Relaxed structures from a DFT study of Y at the coincidence interface of Mo(001) with TiN(001)

They can include metastable forms and reference structures, such as a clean host or a free molecule. Learned potentials proposed many of the starting structures, and made any amorphous part.

A periodic cell (127 Mo and 1 Y atoms), relaxed in r2SCAN:
128
Lattice="12.6031 0 0 0 12.6031 0 0 0 12.6031" pbc="T T T"
Y 0 0 0
Mo 3.184 0.001 0.001
Mo 6.301 0.001 0
Mo 9.418 0.001 -0.001
Mo -0.001 3.184 0
Mo 3.16 3.161 0
Mo 6.301 3.154 0
Mo 9.441 3.162 0
Mo 0 6.302 0
Mo 3.153 6.302 0
Mo 6.301 6.302 0
Mo 9.449 6.302 -0.001
Mo 0 9.42 -0.001
Mo 3.161 9.442 0
Mo 6.302 9.45 -0.001
Mo 9.443 9.443 0
Mo 1.623 1.624 1.623
Mo 4.739 1.577 1.576
Mo 7.863 1.577 1.577
Mo 10.98 1.625 1.623
Mo 1.577 4.74 1.576
Mo 4.726 4.727 1.576
Mo 7.876 4.727 1.575
Mo 11.027 4.741 1.576
Mo 1.576 7.864 1.576
Mo 4.726 7.877 1.576
Mo 7.876 7.877 1.575
Mo 11.026 7.864 1.577
Mo 1.624 10.98 1.622
Mo 4.739 11.027 1.576
Mo 7.863 11.027 1.577
Mo 10.979 10.98 1.624
Mo 3.146 3.148 3.147
Mo 9.455 3.148 3.147
Mo 3.146 9.456 3.147
Mo 9.455 9.456 3.146
Mo -0.001 0.001 3.184
Mo 3.16 0 3.16
Mo 6.301 0.001 3.153
Mo 9.441 0 3.16
Mo -0.001 3.162 3.16
Mo 6.301 3.153 3.153
Mo 0 6.302 3.153
Mo 3.152 6.302 3.152
Mo 6.3 6.302 3.154
Mo 9.45 6.302 3.152
Mo -0.001 9.443 3.16
Mo 6.301 9.451 3.152
Mo 1.577 1.577 4.739
Mo 4.726 1.576 4.725
Mo 7.876 1.576 4.726
Mo 11.026 1.577 4.74
Mo 1.575 4.728 4.726
Mo 4.728 4.73 4.729
Mo 7.873 4.729 4.728
Mo 11.027 4.727 4.726
Mo 1.576 7.877 4.727
Mo 4.728 7.875 4.729
Mo 7.873 7.875 4.729
Mo 11.027 7.877 4.726
Mo 1.577 11.027 4.739
Mo 4.726 11.028 4.726
Mo 7.876 11.028 4.727
Mo 11.026 11.027 4.74
Mo 0 0.001 6.301
Mo 3.153 0.001 6.301
Mo 6.301 0.001 6.301
Mo 9.45 0.001 6.301
Mo 0 3.154 6.301
Mo 3.152 3.153 6.302
Mo 6.301 3.155 6.301
Mo 9.45 3.153 6.301
Mo 0 6.302 6.301
Mo 3.154 6.302 6.301
Mo 6.301 6.302 6.301
Mo 9.448 6.302 6.301
Mo 6.301 9.449 6.301
Mo 0 9.45 6.301
Mo 3.152 9.451 6.301
Mo 9.45 9.451 6.301
Mo 1.576 1.577 7.863
Mo 4.726 1.576 7.876
Mo 7.876 1.576 7.876
Mo 11.026 1.577 7.863
Mo 1.575 4.727 7.876
Mo 4.729 4.729 7.874
Mo 7.874 4.729 7.874
Mo 11.027 4.727 7.876
Mo 1.576 7.877 7.877
Mo 4.729 7.875 7.874
Mo 7.875 7.874 7.874
Mo 11.027 7.877 7.876
Mo 1.576 11.027 7.863
Mo 4.726 11.028 7.876
Mo 7.876 11.028 7.877
Mo 11.026 11.027 7.864
Mo 0 0.001 9.418
Mo 3.161 0.001 9.442
Mo 6.302 0.001 9.449
Mo 9.443 0.001 9.442
Mo 0 3.161 9.442
Mo 0 6.302 9.449
Mo 6.302 6.302 9.448
Mo 0 9.443 9.442
Mo 6.302 9.451 9.45
Mo 3.147 3.148 9.456
Mo 9.456 3.148 9.455
Mo 6.302 3.153 9.451
Mo 3.152 6.302 9.45
Mo 9.451 6.302 9.45
Mo 3.148 9.456 9.456
Mo 9.456 9.456 9.456
Mo 1.623 1.624 10.979
Mo 4.739 1.577 11.025
Mo 7.863 1.577 11.027
Mo 10.979 1.624 10.981
Mo 1.577 4.74 11.026
Mo 4.726 4.727 11.028
Mo 7.876 4.727 11.027
Mo 11.027 4.74 11.026
Mo 1.576 7.864 11.026
Mo 4.727 7.877 11.027
Mo 7.876 7.877 11.027
Mo 11.026 7.864 11.027
Mo 1.623 10.979 10.979
Mo 4.74 11.027 11.026
Mo 7.863 11.027 11.027
Mo 10.98 10.98 10.98

A periodic cell (128 Mo and 1 Y atoms), relaxed in r2SCAN:
129
Lattice="12.6031 0 0 0 12.6031 0 0 0 12.6031" pbc="T T T"
Mo 6.326 9.423 0.006
Mo 4.875 7.298 1
Mo 1.641 7.835 1.545
Mo 1.55 11.059 1.508
Mo 4.745 1.542 1.563
Mo 7.907 1.531 1.557
Mo 1.589 1.56 1.558
Mo 11.048 1.553 1.56
Mo 4.729 4.577 1.58
Mo 7.983 4.622 1.615
Mo 1.587 4.676 1.56
Mo 11.081 4.7 1.556
Mo 7.949 7.875 1.582
Mo 11.072 7.85 1.558
Mo 7.935 11.033 1.552
Mo 11.048 11.009 1.557
Mo 4.765 11.137 1.551
Mo 4.323 8.783 2.496
Mo 12.592 0.015 3.144
Mo 0.017 3.139 3.137
Mo 3.17 3.125 3.135
Mo 6.328 3.12 3.143
Mo 9.473 3.138 3.129
Mo 3.169 6.243 3.144
Mo 0.03 6.282 3.128
Mo 6.327 6.297 3.128
Mo 9.492 6.283 3.14
Mo 9.524 9.433 3.14
Mo 12.576 9.427 3.136
Mo 9.481 12.595 3.143
Mo 3.156 0.032 3.154
Mo 6.338 0.004 3.151
Mo 6.557 9.531 3.238
Mo 2.624 9.825 3.536
Mo 1.587 1.596 4.723
Mo 4.752 1.561 4.712
Mo 7.903 1.562 4.712
Mo 11.043 1.571 4.715
Mo 1.595 4.701 4.707
Mo 4.751 4.702 4.701
Mo 7.898 4.714 4.713
Mo 11.05 4.709 4.702
Mo 7.936 7.844 4.742
Mo 11.048 7.848 4.717
Mo 4.752 11.019 4.724
Mo 7.939 11.037 4.745
Mo 11.029 11.023 4.731
Mo 1.552 7.799 4.768
Mo 4.766 7.843 4.849
Mo 1.423 11.226 4.935
Mo 3.178 0.022 6.331
Mo 0.015 3.143 6.289
Mo 3.172 3.136 6.286
Mo 6.323 3.126 6.274
Mo 9.473 3.133 6.279
Mo 0.019 6.27 6.286
Mo 3.164 6.263 6.3
Mo 6.336 6.268 6.278
Mo 9.482 6.279 6.283
Mo 3.156 9.446 6.346
Mo 6.34 9.443 6.314
Mo 9.483 9.435 6.303
Mo 12.593 9.435 6.325
Mo 6.322 12.579 6.286
Mo 9.464 12.598 6.306
Mo 12.562 0.046 6.358
Mo 4.749 4.693 7.823
Mo 7.909 4.69 7.825
Mo 7.907 7.85 7.842
Mo 4.752 1.548 7.86
Mo 7.892 1.546 7.857
Mo 1.59 1.558 7.87
Mo 11.036 1.56 7.871
Mo 1.592 4.695 7.85
Mo 11.05 4.707 7.851
Mo 1.59 7.848 7.872
Mo 4.746 7.854 7.854
Mo 11.049 7.851 7.866
Mo 1.586 11.013 7.909
Mo 4.752 11.005 7.87
Mo 7.903 11.004 7.873
Mo 11.043 11.006 7.883
Mo 6.335 6.262 9.345
Mo 0.023 3.119 9.431
Mo 3.177 3.114 9.428
Mo 6.32 3.092 9.405
Mo 9.482 3.11 9.422
Mo 0.019 6.275 9.428
Mo 3.157 6.263 9.394
Mo 9.499 6.275 9.414
Mo 3.17 9.425 9.438
Mo 6.328 9.435 9.43
Mo 9.474 9.421 9.45
Mo 3.171 12.577 9.448
Mo 6.323 12.565 9.437
Mo 9.472 12.571 9.444
Mo 0.017 9.429 9.45
Mo 0.014 12.581 9.456
Mo 4.7 4.595 10.909
Mo 8.013 4.577 10.892
Mo 4.727 7.872 10.887
Mo 7.983 7.907 10.932
Mo 1.593 1.537 11.007
Mo 4.75 1.509 11.006
Mo 7.909 1.512 11
Mo 11.051 1.538 11.02
Mo 1.557 4.668 10.981
Mo 11.072 4.687 11.001
Mo 11.082 7.846 11.013
Mo 1.586 7.852 10.989
Mo 1.597 10.998 11.014
Mo 4.751 10.994 11.014
Mo 7.898 11.003 11.024
Mo 11.051 10.993 11.021
Mo 3.058 6.126 12.441
Y 6.536 6.083 12.393
Mo 6.336 3.034 12.574
Mo 0.02 3.115 12.588
Mo 3.158 3.08 12.577
Mo 9.499 3.101 12.588
Mo 0.03 6.27 12.584
Mo 9.561 6.269 12.581
Mo 0.029 9.418 12.596
Mo 3.167 9.435 12.556
Mo 9.492 9.433 12.593
Mo 0.02 12.577 12.583
Mo 3.163 12.591 12.577
Mo 6.334 12.572 12.58
Mo 9.482 12.574 12.59

A periodic cell (73 Mo, 36 N, 36 Ti and 1 Y atoms), relaxed in r2SCAN with the first 26 atoms held:
146
Lattice="6.3013 6.3013 0 -6.3013 6.3013 0 -0.3913 -0.3913 23.6406" pbc="T T T"
Ti 0.128 2.231 19.224
N -2.032 6.373 19.151
Ti 2.118 4.221 19.257
N -4.114 4.291 19.339
Ti 0.077 6.375 19.267
Ti -2.03 8.482 19.267
Ti 2.101 8.51 19.252
Ti 0.106 10.506 19.252
Ti -2.035 4.213 19.351
N 0.045 4.298 19.352
N 4.235 4.281 19.358
N 2.178 6.338 19.358
Ti -4.191 6.37 19.351
Ti 4.269 6.372 19.354
N 0.043 8.448 19.354
N -4.107 8.45 19.352
N 0.029 0.049 19.465
N -2.054 2.132 19.465
Mo -3.588 4.816 21.495
Mo -0.289 4.812 21.5
Mo 2.977 5.08 21.509
Mo -3.592 8.115 21.5
Mo -0.277 8.128 21.508
Mo -0.518 1.585 21.584
Mo 3.044 7.966 21.555
Mo -0.438 11.449 21.555
Mo 0.069 2.171 0.979
Mo -3.087 5.317 0.965
Mo 0.055 5.323 0.958
Mo 3.195 5.297 0.968
Mo -3.078 8.458 0.96
Mo 0.049 8.453 0.959
Mo 3.19 8.469 0.981
Mo 0.066 11.594 0.98
Mo -1.519 3.743 2.5
Mo 1.635 3.737 2.491
Mo -4.661 6.884 2.5
Mo -1.517 6.887 2.49
Mo 1.625 6.885 2.508
Mo 4.78 6.882 2.546
Mo -1.519 10.028 2.508
Mo 1.631 10.035 2.516
Mo 0.059 2.161 4.089
Mo -3.093 5.312 4.115
Mo 0.057 5.318 4.101
Mo 3.207 5.309 4.116
Mo -3.087 8.461 4.102
Mo 0.057 8.46 4.106
Mo 3.201 8.462 4.11
Mo 0.058 11.604 4.11
Mo -1.52 3.738 5.621
Mo 1.637 3.74 5.617
Mo -4.668 6.883 5.62
Mo 4.779 6.881 5.636
Mo -1.518 6.887 5.672
Mo 1.634 6.887 5.675
Mo -1.517 10.038 5.676
Mo 1.631 10.035 5.677
Mo 0.058 2.161 7.179
Mo 0.058 5.354 7.248
Mo -3.05 8.462 7.247
Mo 0.056 8.461 7.215
Mo 3.167 8.462 7.247
Mo 0.06 11.573 7.249
Mo -3.09 5.312 7.264
Mo 3.209 5.31 7.26
Mo -1.482 3.705 8.629
Mo 1.604 3.703 8.627
Mo -4.697 6.922 8.629
Mo 4.813 6.917 8.633
Mo -1.572 6.833 8.869
Mo 1.691 6.826 8.865
Mo -1.577 10.094 8.868
Mo 1.694 10.096 8.861
Mo 0.069 8.469 10.008
Y 0.057 2.16 10.609
Mo 0.06 5.64 10.594
Mo -2.769 8.464 10.59
Mo 2.884 8.459 10.589
Mo 0.058 11.29 10.583
Mo -2.189 4.4 10.993
Mo 2.299 4.404 10.996
Mo -4.006 6.216 10.995
Mo 4.118 6.218 11.002
Ti 0.058 8.461 12.659
N 0.058 6.34 12.825
N -2.063 8.461 12.822
N 2.179 8.459 12.842
N 0.055 10.581 12.844
Ti 0.057 0.091 13.03
Ti -2.011 2.16 13.031
N 0.052 2.155 12.998
Ti 2.123 2.163 13.032
Ti -4.212 4.191 13.009
Ti 0.059 4.226 13.032
N -2.055 4.271 13.022
N 2.169 4.272 13.031
N -4.134 6.35 13.023
Ti -1.977 6.427 12.997
Ti 2.093 6.427 13.009
N 4.248 6.351 13.036
Ti -1.977 10.497 13.008
N -2.044 6.361 15.046
N 0.059 8.463 15.023
N -2.057 2.16 15.111
Ti 0.058 2.162 15.138
N -4.143 4.262 15.076
Ti -2.044 4.258 15.051
N 0.055 4.276 15.098
Ti 2.158 4.26 15.069
N 4.26 4.263 15.077
N -6.244 6.348 15.112
Ti -4.146 6.359 15.051
Ti 0.06 6.386 15.057
N 2.16 6.364 15.077
Ti 4.26 6.362 15.07
N -4.129 8.459 15.098
Ti -2.017 8.465 15.057
Ti 2.131 8.463 15.084
Ti 0.058 10.536 15.084
N 0.056 2.16 17.209
N -2.045 4.25 17.214
Ti -4.126 4.279 17.189
Ti 0.038 4.284 17.204
N 2.159 4.262 17.191
Ti 4.26 4.288 17.207
N -4.155 6.36 17.214
Ti -2.052 6.354 17.191
N 0.065 6.365 17.185
Ti 2.184 6.363 17.207
N 4.263 6.366 17.232
Ti -4.122 8.443 17.203
Ti 0.046 8.45 17.2
N -2.039 8.47 17.184
N 2.157 8.463 17.188
N 0.059 10.562 17.188
Ti 0.041 0.056 17.254
Ti -2.048 2.144 17.254
Mo -1.912 6.493 22.936
Mo 1.242 3.344 22.976
Mo -1.909 3.369 23.015
Mo -5.037 6.496 23.014
Mo 1.222 6.498 22.979
Mo -1.906 9.628 22.979
Mo 1.233 9.636 22.99
Mo 4.384 6.487 23.162

A periodic cell (73 Mo, 36 N, 36 Ti and 1 Y atoms), relaxed in r2SCAN with the first 26 atoms held:
146
Lattice="6.3013 6.3013 0 -6.3013 6.3013 0 -0.3913 -0.3913 23.6406" pbc="T T T"
Ti 0.128 2.231 19.224
N -2.032 6.373 19.151
Ti 2.118 4.221 19.257
N -4.114 4.291 19.339
Ti 0.077 6.375 19.267
Ti -2.03 8.482 19.267
Ti 2.101 8.51 19.252
Ti 0.106 10.506 19.252
Ti -2.035 4.213 19.351
N 0.045 4.298 19.352
N 4.235 4.281 19.358
N 2.178 6.338 19.358
Ti -4.191 6.37 19.351
Ti 4.269 6.372 19.354
N 0.043 8.448 19.354
N -4.107 8.45 19.352
N 0.029 0.049 19.465
N -2.054 2.132 19.465
Mo -3.588 4.816 21.495
Mo -0.289 4.812 21.5
Mo 2.977 5.08 21.509
Mo -3.592 8.115 21.5
Mo -0.277 8.128 21.508
Mo -0.518 1.585 21.584
Mo 3.044 7.966 21.555
Mo -0.438 11.449 21.555
Mo 0.068 2.168 0.98
Mo -3.088 5.313 0.969
Mo 0.055 5.317 0.956
Mo 3.195 5.293 0.969
Mo 0.048 8.449 0.968
Mo -3.082 8.455 0.957
Mo 3.189 8.465 0.978
Mo 0.064 11.591 0.977
Mo -1.522 3.739 2.504
Mo 1.634 3.731 2.495
Mo -4.661 6.877 2.504
Mo -1.518 6.881 2.483
Mo 1.623 6.878 2.503
Mo 4.778 6.876 2.55
Mo -1.521 10.022 2.504
Mo 1.629 10.029 2.511
Mo 0.057 2.156 4.096
Mo -3.095 5.304 4.121
Mo 0.055 5.314 4.095
Mo 3.204 5.301 4.121
Mo -3.084 8.454 4.096
Mo 0.055 8.454 4.13
Mo 3.196 8.455 4.104
Mo 0.056 11.595 4.104
Mo -1.529 3.737 5.632
Mo 1.641 3.738 5.629
Mo -4.662 6.868 5.631
Mo 4.771 6.866 5.645
Mo -1.514 6.883 5.66
Mo 1.627 6.882 5.665
Mo -1.515 10.025 5.666
Mo 1.625 10.022 5.668
Mo 0.057 2.153 7.156
Mo 0.056 5.33 7.234
Mo -3.065 8.453 7.234
Mo 3.181 8.454 7.232
Mo 0.057 11.578 7.234
Mo -3.093 5.303 7.271
Mo 3.207 5.301 7.266
Mo 0.056 8.452 7.313
Mo -1.426 3.641 8.677
Mo 1.545 3.638 8.677
Mo -4.758 6.97 8.676
Mo 4.87 6.966 8.678
Mo -1.58 6.818 8.825
Mo 1.693 6.815 8.824
Mo -1.58 10.088 8.828
Mo 1.694 10.09 8.824
Mo 0.057 5.399 10.348
Mo -2.993 8.454 10.35
Mo 3.12 8.452 10.335
Mo 0.054 11.512 10.344
Mo 0.061 2.151 10.6
Y 0.061 8.448 10.656
Mo -2.193 4.395 11.003
Mo 2.297 4.394 11.006
Mo -4.009 6.213 11.005
Mo 4.114 6.211 11.014
N 0.057 6.405 12.812
N -2 8.46 12.814
N 2.112 8.458 12.847
N 0.055 10.517 12.846
Ti 0.054 0.081 12.942
Ti -2.022 2.157 12.94
N 0.053 2.154 12.88
Ti 2.129 2.159 12.948
Ti 0.057 4.229 12.944
Ti -4.218 4.184 12.983
N -2.045 4.258 13.011
N 2.157 4.258 13.021
N -4.146 6.358 13.014
Ti -1.97 6.432 12.968
Ti 2.085 6.43 12.977
N 4.257 6.359 13.026
Ti -1.973 10.487 12.978
Ti 0.058 8.461 13.279
Ti -2.049 4.259 15.03
Ti -4.144 6.355 15.031
N -2.044 6.36 15.044
Ti 4.254 6.356 15.05
N 0.056 0.062 15.076
N -2.04 2.159 15.074
Ti 0.054 2.157 15.107
N 2.152 2.157 15.061
N -4.143 4.261 15.076
N 0.055 4.255 15.061
Ti 2.161 4.263 15.05
N 4.259 4.262 15.076
Ti 0.062 6.328 15.09
N 2.159 6.361 15.075
Ti -2.075 8.466 15.09
Ti 2.192 8.461 15.116
Ti 0.056 10.596 15.117
N 0.057 8.461 15.173
N 0.058 2.162 17.182
N -2.042 4.247 17.205
Ti -4.117 4.287 17.203
Ti 0.037 4.274 17.201
N 2.157 4.261 17.182
Ti 4.252 4.297 17.222
Ti -2.059 6.345 17.198
N -4.158 6.362 17.205
N 0.064 6.354 17.199
Ti 2.194 6.356 17.222
N 4.266 6.368 17.225
Ti -4.131 8.442 17.2
Ti 0.044 8.447 17.173
N -2.05 8.47 17.199
N 2.168 8.462 17.203
N 0.057 10.572 17.204
Ti 0.039 0.066 17.255
Ti -2.037 2.142 17.255
Mo -1.913 6.491 22.932
Mo 1.241 3.342 22.979
Mo -1.91 3.366 23.016
Mo -5.037 6.493 23.016
Mo 1.219 6.496 22.977
Mo -1.907 9.623 22.977
Mo 1.231 9.632 22.987
Mo 4.382 6.484 23.164

A periodic cell (73 Mo, 36 N, 36 Ti and 1 Y atoms), relaxed in r2SCAN with the first 26 atoms held:
146
Lattice="6.3013 6.3013 0 -6.3013 6.3013 0 -0.3913 -0.3913 23.6406" pbc="T T T"
Ti 0.128 2.231 19.224
N -2.032 6.373 19.151
Ti 2.118 4.221 19.257
N -4.114 4.291 19.339
Ti 0.077 6.375 19.267
Ti -2.03 8.482 19.267
Ti 2.101 8.51 19.252
Ti 0.106 10.506 19.252
Ti -2.035 4.213 19.351
N 0.045 4.298 19.352
N 4.235 4.281 19.358
N 2.178 6.338 19.358
Ti -4.191 6.37 19.351
Ti 4.269 6.372 19.354
N 0.043 8.448 19.354
N -4.107 8.45 19.352
N 0.029 0.049 19.465
N -2.054 2.132 19.465
Mo -3.588 4.816 21.495
Mo -0.289 4.812 21.5
Mo 2.977 5.08 21.509
Mo -3.592 8.115 21.5
Mo -0.277 8.128 21.508
Mo -0.518 1.585 21.584
Mo 3.044 7.966 21.555
Mo -0.438 11.449 21.555
Mo 0.053 5.367 0.946
Mo -3.083 8.507 0.949
Mo 0.069 2.217 0.968
Mo 3.194 5.341 0.953
Mo -3.087 5.364 0.951
Mo 0.049 8.501 0.951
Mo 3.191 8.517 0.968
Mo 0.066 11.641 0.973
Mo -1.52 3.81 2.488
Mo 1.632 3.803 2.482
Mo -4.662 6.951 2.498
Mo -1.518 6.955 2.46
Mo 1.626 6.953 2.477
Mo 4.782 6.953 2.547
Mo -1.52 10.097 2.493
Mo 1.631 10.104 2.502
Mo 0.058 2.247 4.076
Mo -3.094 5.403 4.08
Mo 0.057 5.405 4.077
Mo 3.207 5.399 4.082
Mo -3.093 8.552 4.086
Mo 0.055 8.555 4.09
Mo 3.206 8.553 4.095
Mo 0.058 11.694 4.096
Mo -1.515 3.856 5.605
Mo 1.629 3.857 5.605
Mo -4.67 6.991 5.626
Mo -1.517 7.001 5.597
Mo 1.632 7 5.6
Mo 4.781 6.992 5.645
Mo -1.523 10.159 5.655
Mo 1.636 10.156 5.659
Mo 0.058 2.284 7.154
Mo -3.087 5.441 7.207
Mo 3.204 5.438 7.207
Mo 0.057 5.48 7.2
Mo -3.071 8.587 7.212
Mo 0.055 8.6 7.202
Mo 3.188 8.589 7.213
Mo 0.058 11.725 7.229
Mo -1.421 3.774 8.696
Mo 1.545 3.768 8.699
Mo -1.632 7.037 8.653
Mo 1.748 7.038 8.651
Mo -4.749 7.153 8.731
Mo 4.864 7.157 8.742
Mo -1.68 10.28 8.807
Mo 1.799 10.281 8.811
Mo 0.059 8.881 10.05
Mo 0.058 11.567 10.268
Mo 0.061 2.301 10.506
Y 0.062 5.879 10.628
Mo -3.865 6.26 10.946
Mo -2.362 8.393 10.908
Mo 2.468 8.388 10.917
Mo -2.31 4.18 10.992
Mo 2.427 4.184 10.995
Mo 3.972 6.264 10.954
N 0.056 2.111 12.889
Ti -6.244 6.348 12.91
Ti 0.06 8.409 12.893
Ti -1.986 2.113 13.017
Ti 2.099 2.115 13.019
Ti -4.244 4.208 13.005
N -2.047 4.201 13.036
Ti 0.06 4.16 13.031
N 2.163 4.202 13.045
N -4.143 6.32 12.993
Ti -1.993 6.312 13.049
N 0.058 6.297 12.971
N 4.259 6.321 13.006
N -2.048 8.411 12.964
N 2.165 8.41 12.981
Ti -1.943 10.514 13.002
N 0.056 10.539 12.956
Ti 2.111 6.312 13.061
Ti -2.024 8.434 15.045
N -2.05 2.125 15.105
Ti 0.056 2.121 15.133
N -4.144 4.232 15.085
Ti -2.045 4.217 15.062
N 0.056 4.222 15.098
Ti 2.16 4.22 15.081
N -6.244 6.33 15.081
Ti -4.163 6.328 15.052
N -2.054 6.325 15.077
Ti 0.061 6.333 15.094
N 2.168 6.328 15.106
Ti 4.275 6.332 15.073
N -4.135 8.424 15.092
N 0.058 8.433 15.058
Ti 2.141 8.431 15.069
N -2.039 10.534 15.085
Ti 0.059 10.536 15.126
N 0.057 2.142 17.196
N -2.045 4.232 17.22
N 2.16 4.245 17.196
Ti -4.125 4.268 17.207
Ti 0.038 4.262 17.211
Ti 4.26 4.281 17.224
N -4.157 6.345 17.211
Ti -2.054 6.332 17.202
N 0.065 6.347 17.209
Ti 2.189 6.345 17.225
N 4.265 6.351 17.23
Ti -4.124 8.426 17.205
Ti 0.047 8.434 17.205
N 2.159 8.448 17.191
N -2.041 8.456 17.188
N 0.058 10.551 17.206
Ti 0.04 0.047 17.268
Ti -2.047 2.125 17.255
Mo -1.912 6.516 22.921
Mo -1.909 3.391 23.007
Mo 1.245 3.37 22.972
Mo -5.037 6.519 23.011
Mo 1.221 6.522 22.966
Mo -1.905 9.65 22.973
Mo 1.229 9.661 22.984
Mo 4.384 6.508 23.162

A periodic cell (73 Mo, 36 N, 36 Ti and 1 Y atoms), relaxed in r2SCAN with the first 26 atoms held:
146
Lattice="6.3013 6.3013 0 -6.3013 6.3013 0 -0.3913 -0.3913 23.6406" pbc="T T T"
Ti 0.128 2.231 19.224
N -2.032 6.373 19.151
Ti 2.118 4.221 19.257
N -4.114 4.291 19.339
Ti 0.077 6.375 19.267
Ti -2.03 8.482 19.267
Ti 2.101 8.51 19.252
Ti 0.106 10.506 19.252
Ti -2.035 4.213 19.351
N 0.045 4.298 19.352
N 4.235 4.281 19.358
N 2.178 6.338 19.358
Ti -4.191 6.37 19.351
Ti 4.269 6.372 19.354
N 0.043 8.448 19.354
N -4.107 8.45 19.352
N 0.029 0.049 19.465
N -2.054 2.132 19.465
Mo -3.588 4.816 21.495
Mo -0.289 4.812 21.5
Mo 2.977 5.08 21.509
Mo -3.592 8.115 21.5
Mo -0.277 8.128 21.508
Mo -0.518 1.585 21.584
Mo 3.044 7.966 21.555
Mo -0.438 11.449 21.555
Mo 0.008 5.322 0.947
Mo 0 8.451 0.95
Mo 0.024 2.172 0.973
Mo -3.132 5.317 0.953
Mo 3.149 5.296 0.952
Mo -3.127 8.46 0.955
Mo 3.145 8.468 0.969
Mo 0.019 11.595 0.971
Mo -1.586 3.743 2.49
Mo 1.568 3.736 2.491
Mo -4.727 6.884 2.501
Mo -1.585 6.886 2.477
Mo 1.558 6.882 2.479
Mo 4.714 6.882 2.538
Mo -1.589 10.028 2.495
Mo 1.563 10.034 2.488
Mo -0.024 2.161 4.077
Mo -3.183 5.31 4.083
Mo -0.033 5.312 4.086
Mo 3.116 5.305 4.083
Mo -3.175 8.46 4.092
Mo -0.036 8.459 4.091
Mo 3.113 8.461 4.087
Mo -0.032 11.608 4.095
Mo -1.636 3.73 5.608
Mo 1.53 3.735 5.628
Mo -4.773 6.882 5.629
Mo 1.521 6.884 5.603
Mo 4.663 6.887 5.624
Mo 1.519 10.032 5.606
Mo -1.636 6.88 5.655
Mo -1.635 10.041 5.659
Mo -0.062 2.158 7.155
Mo -3.217 5.304 7.209
Mo -0.063 5.331 7.214
Mo 3.083 5.311 7.207
Mo -3.2 8.459 7.234
Mo -0.082 8.458 7.207
Mo 3.043 8.459 7.201
Mo -0.063 11.589 7.215
Mo -1.544 3.64 8.702
Mo 1.374 3.652 8.736
Mo 1.49 6.769 8.656
Mo -4.927 6.968 8.735
Mo 4.761 6.974 8.705
Mo 1.49 10.149 8.659
Mo -1.759 6.716 8.816
Mo -1.759 10.201 8.813
Mo -0.358 8.458 10.049
Mo -3.036 8.461 10.284
Mo -0.084 2.158 10.511
Y 2.641 8.459 10.632
Mo 2.26 4.544 10.948
Mo 0.137 6.035 10.906
Mo -4.045 6.075 10.947
Mo 0.134 10.882 10.91
Mo -1.967 4.519 10.996
Mo 4.335 6.098 11.004
N 0.101 2.158 12.889
Ti -4.132 8.464 12.921
N -2.018 8.462 12.918
Ti 0.112 8.465 12.894
Ti 0.104 0.116 13.015
Ti -1.945 2.16 13.028
Ti 0.108 4.201 13.019
N -1.982 4.264 13.037
N 2.201 4.262 13.003
N -4.102 6.36 12.993
N 0.11 6.355 12.963
Ti -1.99 6.462 12.997
N 2.225 8.459 12.985
Ti -1.991 10.465 13.004
N 0.109 10.569 12.976
Ti -4.098 4.21 13.061
Ti 2.207 6.41 13.059
N 4.319 6.359 13.051
Ti 0.091 6.377 15.047
N -2.004 2.16 15.111
Ti 0.098 2.16 15.131
Ti 2.19 4.246 15.073
N -4.107 4.27 15.106
Ti -2.002 4.26 15.063
N 0.091 4.269 15.093
N -6.208 6.355 15.106
Ti -4.115 6.373 15.051
N -2.013 6.362 15.056
N 2.194 6.356 15.106
Ti 4.302 6.359 15.082
N -4.111 8.461 15.066
Ti -2.015 8.468 15.099
N 0.089 8.463 15.056
Ti 2.185 8.464 15.115
Ti 0.088 10.547 15.067
N -2.011 10.563 15.085
N 0.075 2.16 17.195
N -2.027 4.25 17.218
Ti -4.105 4.285 17.21
Ti 0.055 4.282 17.205
N 2.175 4.261 17.189
Ti 4.272 4.289 17.224
N -4.141 6.362 17.212
Ti -2.041 6.356 17.2
N 0.081 6.364 17.189
Ti 2.208 6.36 17.226
N 4.28 6.367 17.237
Ti -4.112 8.442 17.213
N -2.027 8.47 17.202
Ti 0.06 8.451 17.204
N 2.177 8.463 17.211
N 0.074 10.564 17.19
Ti 0.055 0.057 17.256
Ti -2.025 2.143 17.264
Mo -1.938 6.493 22.93
Mo 1.218 3.34 22.975
Mo -1.933 3.369 23.009
Mo -5.058 6.497 23.015
Mo 1.198 6.497 22.964
Mo -1.932 9.628 22.973
Mo 1.206 9.639 22.977
Mo 4.359 6.488 23.158
